First-principles data

r²SCAN gives Ba4SrO5 (I4/m) a shear elastic modulus of 40 GPa and an E of 102 GPa.